DFT results

## Al₃InO₆ (R32, No. 155), ordered, space group R3, 38% unlike pairs
DFT-PBEsol results
density: 5.081 g/cm³
mean distance to the nearest neighbour: 1.896 Å
lattice constant a: 4.964 Å
lattice constant c: 26.81 Å

## Sc₂CF₂ (P3̄m1, No. 164)
DFT-PBEsol results
density: 3.663 g/cm³
mean distance to the nearest neighbour: 2.202 Å
lattice constant a: 3.261 Å
lattice constant c: 6.885 Å
mean distance from the Sc site to its 7 nearest neighbours: 2.357 Å

## ZrSe₂ (P3̄m1, No. 164)
PBE+D3(BJ) results
density: 5.671 g/cm³
mean distance to the nearest neighbour: 2.686 Å
lattice constant a: 3.737 Å
lattice constant c: 6.032 Å
mean distance from the Zr site to its 6 nearest neighbours: 2.686 Å
experimental value: density = 5.47 g/cm³, a = 3.79, c = 6.18 Å (CdI2 type)

## NiCo2Si6 (Immm)
DFT-PBEsol results
density: 5.056 g/cm³
mean distance to the nearest neighbour: 2.298 Å
lattice constant a: 3.760 Å
lattice constant b: 5.334 Å
lattice constant c: 11.30 Å
mean distance from the Ni site to its 8 nearest neighbours: 2.323 Å

## spinel Cr₂ZnO₄, ε_biax = -2.4% in the (001) plane
DFT-PBEsol results
remark: not the ground state
density: 5.542 g/cm³
mean distance to the nearest neighbour: 1.955 Å
shortest distance from Zn to its first shell of neighbours: 1.953 Å
longest distance from Zn to its first shell of neighbours: 1.953 Å
strain normal to the (001) plane: 2.663 %
experimental value: unstrained Cr2ZnO4 (spinel, Fd-3m): density = 5.393 g/cm³ (X-ray density)

## CdPbS₂ (P4/mmm, No. 123)
DFT-PBEsol results
density: 7.010 g/cm³
mean distance to the nearest neighbour: 2.827 Å
lattice constant a: 4.010 Å
lattice constant c: 5.654 Å
mean distance from the S site to its 6 nearest neighbours: 2.832 Å

## CsCl-type AgI (Pm3̄m, No. 221)
PBE+D3(BJ) results
density: 7.268 g/cm³
mean distance to the nearest neighbour: 3.266 Å
lattice constant a: 3.771 Å
shortest distance from Ag to another atom: 3.266 Å
experimental value: AgI (β): density = 5.67 g/cm³ (β form or βγ mixture at ordinary temperature)

## GeFe2O4 (Fd-3m), +1.2% biaxial strain in the (110) plane
DFT-PBEsol results
density: 5.628 g/cm³
mean distance to the nearest neighbour: 1.879 Å
shortest distance from Ge to its first shell of neighbours: 1.790 Å
longest distance from Ge to its first shell of neighbours: 1.791 Å
strain normal to the (110) plane: -1.414 %
experimental value: unstrained GeFe2O4 (spinel, Fd-3m): density = 5.51 g/cm³ (X-ray density, natural brunogeierite)

## MoO₃ (Ama2, No. 40)
PBE+D3(BJ) results
density: 3.847 g/cm³
mean distance to the nearest neighbour: 1.754 Å
lattice constant a: 6.677 Å
lattice constant b: 9.336 Å
lattice constant c: 3.987 Å
mean distance from the Mo site to its 4 nearest neighbours: 1.800 Å
experimental value: MoO3 (Pnma): density = 4.7 g/cm³ (298 K)

## VCrP₂ (P3̄m1, No. 164)
DFT-PBEsol results
density: 5.514 g/cm³
mean distance to the nearest neighbour: 2.328 Å
lattice constant a: 3.051 Å
lattice constant c: 6.157 Å
mean distance from the P site to its 6 nearest neighbours: 2.340 Å

## NbS2F (Amm2)
DFT-PBEsol results
density: 3.070 g/cm³
mean distance to the nearest neighbour: 2.142 Å
lattice constant a: 4.086 Å
lattice constant b: 9.410 Å
lattice constant c: 9.905 Å
mean distance from the S site to its 2 nearest neighbours: 2.355 Å

## MoC (P6₃/mmc, No. 194)
DFT-PBEsol results
density: 7.615 g/cm³
mean distance to the nearest neighbour: 2.057 Å
lattice constant a: 3.562 Å
lattice constant c: 4.285 Å
mean distance from the Mo site to its 4 nearest neighbours: 2.078 Å
experimental value: MoC (phase not stated): density = 8.5 g/cm³ (pycnometry)